DFT results

revTPSS predicts that Cs2GeSe4SnSr (Cm, no. 8) (remark: doubtful: it includes the strain energy of another functional's geometry) has a mixing energy relative to Cs$_{2}$SrSn$_{2}$Se$_{4}$ and Cs$_{2}$SrGe$_{2}$Se$_{4}$ in the C2/m structure of -4.245 meV atom⁻¹.